{"formula": "monoclinic Al4Mo", "sg": "Cm", "case": "Fe_Al defect (site 2 of 7), 1-in-24 replacement", "xc": "PBEsol", "unit-cell edge length a [Å]": 5.230, "lattice parameter b [Å]": 17.62, "cell parameter along the c axis [Å]": 5.166, "average distance from the dopant site to its 13 nearest neighbors [Å]": 2.860, "relative change in volume per atom [%]": -0.905}
{"formula": "Zr3SiO", "sg": "Cmcm", "xc": "r²SCAN", "unit-cell edge length a [Å]": 3.507, "lattice parameter b [Å]": 11.06, "cell parameter along the c axis [Å]": 8.507, "density ρ [g/cm^3]": 6.398, "mean nearest-neighbour distance [Å]": 2.377, "shortest interatomic contact [Å]": 2.224}